{"compound": "Hf15SiO32", "space_group": "P1", "method": "DFT-r2SCAN", "shortest Si–O distance [Å]": 1.72, "shortest Hf–O distance [Å]": 1.99}
{"compound": "CaIr6Ga12", "space_group": "R-3m", "method": "DFT-r2SCAN", "bare conduction-electron plasma energy Ep [eV]": 3.55, "minimum unscreened plasma energy over polarizations [eV]": 3.10, "energy of the lowest plasmon mode [eV]": 16.55, "solar-weighted absorptance of an optically thick sample [%]": 47, "light transmittance τv of a 10 nm layer [%]": 26, "width of the photon-energy range with hyperbolic dispersion [eV]": 0.00}
{"compound": "Na3Cr3SnO8", "space_group": "R-3m", "method": "r2SCAN+U", "hole effective mass in the ab plane [m₀]": 7.6, "c-axis hole mass mh,c [m₀]": 7.3}
{"compound": "CuMnWO6", "space_group": "P42nm", "method": "r2SCAN+U", "magnetization M [Bohr magnetons per atom]": 0.00}
{"compound": "Cr2UTcO8", "space_group": "Cmmm", "method": "r2SCAN+U", "principal component of the electric field gradient at the chromium site [×10²¹ V/m²]": 2.18, "asymmetry parameter of the electric field gradient at Cr": 0.79, "absolute value of the nuclear quadrupole coupling constant of chromium [MHz]": 7.92, "highest NQR transition frequency for Cr [MHz]": 4.36, "principal component of the electric field gradient at the technetium site [×10²¹ V/m²]": -11.4, "asymmetry parameter of the electric field gradient at Tc": 0.58}
{"compound": "MgSb2S4", "space_group": "C2/m", "system": "121Sb Mössbauer spectrum", "method": "r2SCAN+rVV10", "Sb IS vs. InSb [mm/s]": -5.86, "Sb Mössbauer quadrupole coupling constant e²qQ [mm/s]": 10.14, "principal component of the electric field gradient at the antimony site [×10²¹ V/m²]": -23.1, "asymmetry parameter of the electric field gradient at Sb": 0.11}
{"compound": "Ca2Pd3AuSb4", "space_group": "P-4m2", "method": "DFT-r2SCAN", "CIELAB lightness": 68, "a* value": 8, "CIE b*": -2, "CIELAB chroma C*": 9}
{"compound": "LaPd2SiP", "space_group": "I4mm", "method": "DFT-r2SCAN", "optical absorption per unit volume of a small spherical particle in water between 400 and 700 nm [μm²/μm³]": 17, "optical absorption per unit volume of a small spherical particle in water between 700 and 1350 nm [μm²/μm³]": 8.2}